At the PBEsol on HSE06 geometries level, Mg on a lattice site next to Si on a lattice site in cubic diamond (C) (charge +1, spin 1/2, about Cs symmetry, nucleus: C with 3 C at 1.47 to 1.66 Å and 1 Mg at 1.82 Å, 2.97 Å from the atom with the most spin, mean of 2 alike) (remark: probably depends on the cell's size) shows an isotropic ¹³C hyperfine coupling a of 4.82 MHz, an axial ¹³C hyperfine coupling b (A∥ = a + 2b) of 4.31 MHz and a net spin on the atom (in its Voronoi cell) of 0.034 electrons.